First-principles data

EAM (force field) predicts that Ag7Pb3 (C2/m) (at 2.5 GPa) has an atomic volume of 20.3 Å3/atom.